| compound | space group | functional | remark | result | measured |
|---|---|---|---|---|---|
| CsZnPuTe3 | Cmcm | HSE06 hybrid DFT | - | theoretical smallest direct gap 1.84 eV | - |
| Rb2Tl3OsO6 | C2/m | HSE06 hybrid DFT | - | theoretical smallest direct gap 0.34 eV | - |
| RbAu2As | Cmcm | HSE06 hybrid DFT | - | theoretical smallest direct gap 1.69 eV; theoretical E_g (with SOC) 1.42 eV; theoretical direct band gap with SOC 1.70 eV | - |
| C5H6N2OSe | P21/c | r2SCAN+rVV10 | - | theoretical smallest direct gap 2.71 eV | - |
| Fe2V(PO4)3 | C2/c | r2SCAN+U | - | theoretical smallest direct gap 1.81 eV | - |
| Y2NiTiO6 | R3 | HSE06 hybrid DFT | - | theoretical smallest direct gap 4.70 eV | - |
| Rb2K3F5 | C2/m | HSE06 hybrid DFT | - | theoretical smallest direct gap 7.56 eV; theoretical E_g (with SOC) 7.56 eV | - |
| Rb2AgCuF6 | Fm-3m | r2SCAN meta-GGA | - | theoretical smallest direct gap 0.48 eV | - |
| NiCO3 | R-3c | HSE06 hybrid DFT | - | theoretical smallest direct gap 5.41 eV | - |
| Fe3O2(BO3) | Pnma | HSE06 hybrid DFT | - | theoretical smallest direct gap 1.06 eV | - |
| Li2BeGeS4 | I-4 | HSE06 hybrid DFT | - | theoretical smallest direct gap 4.20 eV; theoretical E_g (with SOC) 3.88 eV | - |
| KScGe2Cl8 | P-1 | r2SCAN+rVV10 | - | theoretical smallest direct gap 3.49 eV | - |
| KNa2Ni2O4 | P21/c | HSE06 hybrid DFT | - | theoretical smallest direct gap 2.26 eV | - |
| Gd4GaSbS9 | Aea2 | HSE06 hybrid DFT | - | theoretical smallest direct gap 3.18 eV; theoretical E_g (with SOC) 3.06 eV | band gap = 2.41 eV (orthorhombic) |
| LaTiSbO6 | P-31c | HSE06 hybrid DFT | - | theoretical smallest direct gap 4.90 eV; theoretical E_g (with SOC) 4.82 eV; theoretical direct band gap with SOC 4.90 eV | - |
| lead cyanamide | Pnma | HSE06 hybrid DFT | - | theoretical smallest direct gap 2.87 eV; theoretical E_g (with SOC) 2.37 eV; theoretical direct band gap with SOC 2.71 eV | - |
| CuScW2O8 | P-1 | HSE06 hybrid DFT | - | theoretical smallest direct gap 2.28 eV; theoretical E_g (with SOC) 2.08 eV; theoretical direct band gap with SOC 2.26 eV | - |
| Co3Ta4Se12 | P-1 | HSE06 hybrid DFT | - | theoretical smallest direct gap 0.39 eV; theoretical E_g (with SOC) 0.36 eV | - |
| Mn2ScO5 | Pbam | r2SCAN+U | - | theoretical smallest direct gap 1.68 eV | - |
| Ba6PdAs2N | P21/c | HSE06 hybrid DFT | - | theoretical smallest direct gap 0.11 eV | - |
| Rb5SmO4 | Pmmn | HSE06 hybrid DFT | 4f levels left out | theoretical smallest direct gap 3.02 eV | - |
| IrAsP | P21/c | HSE06 hybrid DFT | - | theoretical smallest direct gap 1.62 eV; theoretical E_g (with SOC) 0.85 eV; theoretical direct band gap with SOC 1.61 eV | - |
| lithium fluorosilicate | P321 | GW (G0W0@r2SCAN) | - | theoretical smallest direct gap 14.35 eV; QP renormalization factor Z_VBM 0.84; Z_CBM 0.90 | - |
| MnGa2Br4Cl4 | C2/m | HSE06 hybrid DFT | - | theoretical smallest direct gap 4.22 eV | - |
| C12H14N2O2S | P21 | HSE06 hybrid DFT | - | theoretical smallest direct gap 4.77 eV; theoretical E_g (with SOC) 4.69 eV | - |
| Sr2ZrF8 | C2/m | HSE06 hybrid DFT | - | theoretical smallest direct gap 7.76 eV; theoretical E_g (with SOC) 7.72 eV | - |
| BaPtS2 | Cmcm | HSE06 hybrid DFT | - | theoretical smallest direct gap 0.90 eV; theoretical E_g (with SOC) 0.92 eV; theoretical direct band gap with SOC 0.92 eV | - |
| AgCuGa2Se4 | I-4 | HSE06 hybrid DFT | - | theoretical smallest direct gap 1.31 eV; theoretical E_g (with SOC) 1.28 eV | - |
| Sc4N2Se3 | C2/m | HSE06 hybrid DFT | - | theoretical smallest direct gap 2.37 eV; theoretical E_g (with SOC) 2.22 eV | - |
| CaMgAsCl | R-3m | r2SCAN+rVV10 | - | theoretical smallest direct gap 2.99 eV | - |
| CdIn2Br4 | Pbam | HSE06 hybrid DFT | - | theoretical smallest direct gap 2.51 eV; theoretical E_g (with SOC) 2.48 eV | - |
| Ba5Bi2OTe | P4/mmm | HSE06 hybrid DFT | - | theoretical smallest direct gap 0.96 eV; theoretical E_g (with SOC) 0.38 eV; theoretical direct band gap with SOC 0.38 eV | - |